Computed values

Compound	System	Method	Remark	Result	expt.
Br adlayer on the mixed Hf/N-terminated HfN(100) surface	periodic surface cell of 1.03 square nanometres	rev-vdW-DF2	the program warned about an electronic state	work function of the adsorbate-covered surface at 1.0 per nm² 3.67 eV; Bader net charge per adsorbed species (mean) at 1.0/nm² -0.70 e; work function of the adsorbate-covered surface at 1.9 per nm² 4.41 eV; Bader net charge per adsorbed species (mean) at 1.9/nm² -0.68 e; work function of the adsorbate-covered surface at 3.9 per nm² 5.17 eV; Bader net charge per adsorbed species (mean) at 3.9/nm² -0.60 e	-
4H-silicon carbide	silicon-site scandium, k configuration on the Si sublattice, M(q = 0) = 1 μ_B, M(q = -1) = 0 μ_B	DD-r2SCAN	-	(0/-) defect level above the top of the valence band 0.64 eV; (0/-) defect level below the bottom of the conduction band 2.87 eV	SiC (phase not stated): defect level above the valence band = 0.5 eV (for Sc, acceptor, thermal activation energy at low concentration)
Cu(111) with an adatom	reaction Cu* + HBr(g) + PMe3(g) → CuBr(PMe3)(g) + 0.5 H2(g) at the added Cu atom (originally bonded to 3 Cu), 1.37 nm² cell	rev-vdW-DF2//r2SCAN+rVV10	not checked against measurements	net reaction energy per atom removed -1.29 eV	-
interfacial O in the Rh(111)/two-layer graphene coincidence supercell	1 solute per 0.81 nm², 13:16 surface-cell coincidence, twist 13.9°, graphene strain -1.6% and -1.6%	r2SCAN+rVV10	the same calculation in r2SCAN missed its lab check; an idealized interface, with no sites tried inside the graphene; the host has moments that may be an artifact	Rice-Wang change in work of separation per solute atom, solute on the Rh fracture surface (negative if embrittling) -0.31 eV; change in ideal work of separation per area, solute remaining on the Rh surface -0.06 J m⁻²	-
monoclinic gallia	oxygen-site phosphorus, charge -1, on the O site with 3 Ga at 1.84 to 1.94 Å, atom: P with 5 Ga at 2.19 to 2.72 Å and 4 O at 2.82 Å, part of the defect	DFT-r2SCAN	-	ground-state q_Bader(P) -0.98 e	-
Zn on Ti's site in amorphous TiN	mean over sites	RPBE on r2SCAN geometries	not checked against measurements; a learned potential made the glass; some hops end in hardly any well; only 2 sites gave a value; sites were chosen for an easy hop of the host's atom	jump barrier into an adjacent titanium vacancy 0.16 eV; relative activation energy for vacancy hopping vs Ti (barrier difference less binding) -1.19 eV	-
disordered RuO2 layer on Ru(0001), with 3.8 OH per nm² (a model of ruthenium's native oxide)	reaction O-H* + HfCl4 → O-HfCl3* + HCl at a full inhibitor layer of acetylacetone (enol) (bound by Hacac + OH* → C5H7O2* + H2O; 2.5 per nm²), less one molecule per cell,, 1.57 nm² cell, gas at 10 Pa	transition-state theory on optB88-vdW//r2SCAN+rVV10	not checked against measurements; an unconfirmed saddle; its electronic state is in doubt; one patch of a glass that a learned potential made; with estimated vibrations	log₁₀ of the net reaction rate per surface site (s⁻¹) at 150 °C, side reactions ignored 4.2; log₁₀ of the net reaction rate per surface site (s⁻¹) at 250 °C, side reactions ignored 4.1; log₁₀ of the net reaction rate per surface site (s⁻¹) at 350 °C, side reactions ignored 4.1	-
zinc-blende SiC (3C, F-43m) with 3.7% Bi substitution on the Si sublattice (1.8×10²¹ dopants/cm³)	periodically doped with neutral impurities, r2SCAN cell parameters from before doping, excluding SOC	TASK on r2SCAN geometries	not checked against measurements	band velocity at E_F normalised to the undoped value after correction for band folding by the dopant array 0.96; spectral weight of the unfolded band at the Fermi surface 95 %; bismuth admixture in the band at the Fermi energy 6.7 %; wavefunction weight of the undoped band on the replaced atom at k_F 2.6 %	-
the gas-phase dissociative electron attachment e⁻ + NMe2Pr → (CH3)2NCHCH2CH3⁻ + H	parent molecule: N,N-dimethylpropylamine	r2SCAN-D4//ωB97X-D3(BJ)	not checked against measurements	thermochemical threshold E_th(0 K) 4.01 eV	-
beta-silicon nitride	interstitial magnesium atom, charge state +2	DFT-r2SCAN	-	Mg–N distance to the 6 nearest N neighbors 2.38 Å	-
Si0.5Ge0.5(100)-(2×1), with one Cl on each dimer atom	etch step (*Si)SiCl3 + Cl(g) → *Si• + SiCl4(g) (Cl• breaking the last Si-Si back bond; once the site has reacted with 2 Cl2), in-plane supercell area: 1.22 nm2	RPBE//r2SCAN+rVV10	r2SCAN+rVV10 missed its lab check on barriers; includes the strain of a crowded layer; one random arrangement of the alloy; semilocal DFT tends to lower or remove radicals' barriers	energy barrier from the adsorbed state 0.56 eV	-
dried amorphous SiO2, with strained, exposed Si and 1.4 free OH per nm²	N atom (in C3H8N; bonded to 2 C, and to Si of the surface; accepting an H bond from O) of reacted Hf(NEtMe)4 (split into C6H16HfN2 (on O and Si) and 2 × C3H8N (on Si)), coverage 0.69 per nm²	PBEsol ΔSCF on r2SCAN+rVV10 geometries	its lab check passed, but had no case like this; one small patch, and a learned potential made the glass; the surface is metastable, as it has a lower form; other products may be lower	N 1s binding energy (referenced to the vacuum level of the adsorbate-free surface, calibrated to one measured line) 404.27 eV	-